Computed values

amorphous HfO2 with 6.7 OH/nm², reaction O-[C2H6ClSi]* + Hf(NMe2)4 → O-Hf(NMe2)3* + [C2H6ClSi]NMe2 (Hf(NMe2)4 = tetrakis(dimethylamido)hafnium) at a full inhibitor layer of dichlorodimethylsilane (bound by SiMe2Cl2 + H* → SiC2H6Cl* + HCl; 3.3 per nm²), in-plane cell area 1.19 nm², pressure of the gas 10 Pa; transition-state theory on optB88-vdW//r²SCAN+rVV10 (remark: not checked against measurements; a higher saddle may lie on the way; an unconfirmed saddle; one patch of a glass that a learned potential made; other bonds change too; the separated products may be too high; with estimated vibrations); log10(net TOF / s⁻¹) at 150 °C, without competing reactions: -14.0; log10(net TOF / s⁻¹) at 250 °C, without competing reactions: -12.2; log10(net TOF / s⁻¹) at 350 °C, without competing reactions: -11.0
bare TiN(100) surface, reaction [C4H9S]* + Ru(EtCp)(NC4H4) → EtCp* + [C4H9S]Ru(NC4H4) (Ru(EtCp)(NC4H4) = (ethylcyclopentadienyl)(pyrrolyl)ruthenium) at a full inhibitor layer of butanethiol (bound by BuSH → C4H9S* + ½ H2; 5.6 per nm²), less one molecule per cell,, in-plane cell area 1.78 nm², pressure of the gas 10 Pa; transition-state theory on optB88-vdW//r²SCAN+rVV10 (remark: not checked against measurements; from a constrained structure, not a true saddle; its electronic state is in doubt; the final products' energy is unknown; the reference layer relaxed to a lower form; with estimated vibrations); log10(net TOF / s⁻¹) at 150 °C, without competing reactions: -46.3; log10(net TOF / s⁻¹) at 250 °C, without competing reactions: -37.6; log10(net TOF / s⁻¹) at 350 °C, without competing reactions: -31.7
bare Ru(0001), reaction [C3H4F3S]* + Hf(NMe2)4 → NMe2* + [C3H4F3S]Hf(NMe2)3 (Hf(NMe2)4 = tetrakis(dimethylamido)hafnium) at a full inhibitor layer of CF3C2H4SH (bound by CF3C2H4SH → C3H4SF3* + ½ H2; 5.7 per nm²), 1.57 nm² cell, gas at 10 Pa; transition-state theory on optB88-vdW//r²SCAN+rVV10 (remark: not checked against measurements; a surface atom is drawn up, over an unknown barrier; an inhibitor lifts off the surface, over an unknown barrier; from a constrained structure, not a true saddle; the final products' energy is unknown; with estimated vibrations); log10(net TOF / s⁻¹) at 150 °C, without competing reactions: -91.0; log10(net TOF / s⁻¹) at 250 °C, without competing reactions: -74.9; log10(net TOF / s⁻¹) at 350 °C, without competing reactions: -63.9
bare Mo(110) surface, reaction MoF6 → MoF5* + F* at a full inhibitor layer of aniline (bound by aniline → C6H6N* + ½ H2; 2.6 per nm²), in-plane cell area 1.54 nm², pressure of the gas 10 Pa; transition-state theory on optB88-vdW//r²SCAN+rVV10 (remark: not checked against measurements; each molecule is taken to wait as the bound ion; the adsorbed precursor is ionized, so this holds only at about one per cell; the inhibitors move aside, over an unknown barrier; the product can fall back, so it assumes a further step that takes 1 s; with estimated vibrations); log10(net TOF / s⁻¹) at 250 °C, without competing reactions: -4.5; log10(net TOF / s⁻¹) at 400 °C, without competing reactions: -3.7; log10(net TOF / s⁻¹) at 550 °C, without competing reactions: -3.6
amorphous SiO2 with 4.1 OH/nm², reaction AlHMe2 → AlC2H6* + H* (AlHMe2 = hydridodimethylaluminium), in-plane cell area 1.45 nm², pressure of the gas 10 Pa; transition-state theory on r²SCAN+rVV10 (remark: this method missed its lab check on sticking probabilities; one patch of a glass that a learned potential made; the slab has a lower form; with estimated vibrations); log10(net TOF / s⁻¹) at 150 °C, without competing reactions: -1.2; log10(net TOF / s⁻¹) at 250 °C, without competing reactions: 0.1; log10(net TOF / s⁻¹) at 350 °C, without competing reactions: -0.1; log10(net TOF / s⁻¹) at 450 °C, without competing reactions: -0.4
bare W(110) surface, reaction Hf(NMe2)4 → Hf(NMe2)3* + NMe2* (Hf(NMe2)4 = tetrakis(dimethylamido)hafnium) at a full inhibitor layer of (3-aminopropyl)triethoxysilane (bound by APTES → SiC7H18NO2* + C2H5O*; 1.3 per nm²), in-plane cell area 1.48 nm², pressure of the gas 10 Pa; transition-state theory on rev-vdW-DF2//r²SCAN+rVV10 (remark: not checked against measurements; a product has no bond to the surface, and might desorb; an unconfirmed saddle; its electronic state is in doubt; the product can fall back, so it assumes a further step that takes 1 s; the reference layer relaxed to a lower form; with estimated vibrations); log10(net TOF / s⁻¹) at 150 °C, without competing reactions: -34.8; log10(net TOF / s⁻¹) at 250 °C, without competing reactions: -29.5; log10(net TOF / s⁻¹) at 350 °C, without competing reactions: -26.9
bare Cu(111) surface, reaction Ru(tmm)(CO)3 → Ru(CO)3* + tmm* (Ru(tmm)(CO)3 = tricarbonyl(trimethylenemethane)ruthenium) at a full inhibitor layer of butyltrihydroxysilane (bound by Si(nBu)(OH)3 → SiC4H11O3* + ½ H2; 5.4 per nm²), in-plane cell area 1.48 nm², pressure of the gas 10 Pa; transition-state theory on optB88-vdW//r²SCAN+rVV10 (remark: not checked against measurements; a surface atom is drawn up, over an unknown barrier; from a constrained structure, not a true saddle; its electronic state is in doubt; the final products' energy is unknown; the reference layer relaxed to a lower form; with estimated vibrations); log10(net TOF / s⁻¹) at 150 °C, without competing reactions: -40.1; log10(net TOF / s⁻¹) at 250 °C, without competing reactions: -32.6; log10(net TOF / s⁻¹) at 350 °C, without competing reactions: -27.4
β-Si3N4(0001) with 6.0 OH and 6.0 NH per nm², carrying the product of O-H* + Ru(EtCp)(dmpd) → O-Ru(EtCp)* + Hdmpd, reaction Ru(EtCp)* + H2 → RuH* + EtCpH, 1.50 nm² cell, gas at 10 Pa; transition-state theory on ωB97M-V//r²SCAN+rVV10 (remark: not checked against measurements; a lower path may exist; a structure isn't fully relaxed; includes a rearrangement of the surface; the product can fall back, so it assumes a further step that takes 1 s; the reference surface relaxed to a lower form; the slab has a lower form; with estimated vibrations); log10(net TOF / s⁻¹) at 150 °C, without competing reactions: -16.2; log10(net TOF / s⁻¹) at 250 °C, without competing reactions: -15.4; log10(net TOF / s⁻¹) at 350 °C, without competing reactions: -14.8; log10(net TOF / s⁻¹) at 450 °C, without competing reactions: -14.3